When BaMg₂O₇Sn₂ (I4/mmm) is calculated with r²SCAN, the mean Bader charge (Ba) is 1.59 e, the mean Bader charge (Mg) is 1.75 e, the mean Bader charge (Sn) is 2.58 e and the mean Bader charge (O) is -1.46 e.